First-principles data

| Compound | Case | Method | Remark | Segregation energy from its most stable form, off the lattice sites beside an empty Cu site, in bulk CuAl2 (negative if bound) (most stable site) [eV] |
|---|---|---|---|---|
| substitutional S on the Cu site at the metastable variant of the Σ5 (310)[001] symmetric tilt grain boundary in θ-CuAl₂ | 1 solute atom per 0.91 nm² | DFT-PBEsol | not checked against measurements; the solute relaxes over 1 Å off that site | -1.29 |